Calculated properties

When SrPtSb (P-6m2, No. 187) is calculated with r2SCAN+rVV10, the DOS(EF) (with SOC) is 0.43 per eV per atom.

We ran DFT (r2SCAN) on Hf2RhZn (P4/mmm, No. 123) and found that its DOS(EF) (with SOC) is 0.52 per eV per atom and its cohesive energy with SOC is 5.25 eV per atom.

We ran DFT (r2SCAN) on Nb9W (P2_1/m, No. 11) and found that its DOS(EF) (with SOC) is 1.26 per eV per atom and its cohesive energy with SOC is 6.48 eV per atom.

When Zn2Ga5Sn (Immm, No. 71) is calculated with DFT (r2SCAN), the DOS(EF) (with SOC) is 0.35 per eV per atom.

We ran DFT (r2SCAN) on Pd2Pt (P-3m1, No. 164) and found that its DOS(EF) (with SOC) is 1.62 per eV per atom.

When Tl2YPaSe4 (P2/m, No. 10) is calculated with r2SCAN+rVV10, the DOS(EF) (with SOC) is 0.36 per eV per atom.

We ran DFT (r2SCAN) on Cu6AuSn (P-6m2) and found that its DOS(EF) (with SOC) is 0.30 per eV per atom.

We ran DFT (r2SCAN) on Y5RhPt2 (Pbam) and found that its DOS(EF) (with SOC) is 0.76 per eV per atom and its cohesive energy with SOC is 5.42 eV per atom.

We ran DFT (r2SCAN) on TiPdAu2 (Pmmn) and found that its DOS(EF) (with SOC) is 0.37 per eV per atom.

We ran DFT (r2SCAN) on BaCuAmS3 (Cmcm) and found that its DOS(EF) (with SOC) is 0.58 per eV per atom.

When Rh2PtIn (P4/mmm, No. 123) is calculated with DFT (r2SCAN), the DOS(EF) (with SOC) is 0.69 per eV per atom.

When Ta6NbRu (I4/mmm, No. 139) is calculated with DFT (r2SCAN), the DOS(EF) (with SOC) is 0.86 per eV per atom and the cohesive energy with SOC is 7.37 eV per atom.

We ran DFT (r2SCAN) on Y3Ir3Al (Cmcm, No. 63) and found that its DOS(EF) (with SOC) is 0.50 per eV per atom and its cohesive energy with SOC is 5.94 eV per atom.

We ran DFT (r2SCAN) on YPtGa3 (I4mm, No. 107) and found that its DOS(EF) (with SOC) is 0.38 per eV per atom.

When LaPt2GaAl (P4/nmm) is calculated with DFT (r2SCAN), the DOS(EF) (with SOC) is 0.75 per eV per atom.

When CaIrP (I4_1md, No. 109) is calculated with DFT (r2SCAN), the DOS(EF) (with SOC) is 0.39 per eV per atom and the cohesive energy with SOC is 5.01 eV per atom.

When Ca3Sn2 (P4/mbm, No. 127) is calculated with DFT (r2SCAN), the DOS(EF) (with SOC) is 0.44 per eV per atom.

When CaYIr2Al (Imm2) is calculated with DFT (r2SCAN), the DOS(EF) (with SOC) is 0.49 per eV per atom and the cohesive energy with SOC is 5.33 eV per atom.

We ran DFT (r2SCAN) on Sc8Ni2Ir (C2/m, No. 12) and found that its DOS(EF) (with SOC) is 0.76 per eV per atom and its cohesive energy with SOC is 4.77 eV per atom.

When TiCo2Ir (P4/mmm, No. 123) is calculated with DFT (r2SCAN), the DOS(EF) (with SOC) is 0.67 per eV per atom and the cohesive energy with SOC is 5.47 eV per atom.

When Sr2Ir3PdSn4 (P-4m2) is calculated with DFT (r2SCAN), the DOS(EF) (with SOC) is 0.67 per eV per atom.

We ran DFT (r2SCAN) on La3Ir4Zn4 (Immm, No. 71) and found that its DOS(EF) (with SOC) is 0.42 per eV per atom and its cohesive energy with SOC is 4.47 eV per atom.

When Cu2Sn3 (R-3c, No. 167) is calculated with DFT (r2SCAN), the DOS(EF) (with SOC) is 0.39 per eV per atom.

When Pd7Pt3Cu2 (P2/m, No. 10) is calculated with DFT (r2SCAN), the DOS(EF) (with SOC) is 1.36 per eV per atom.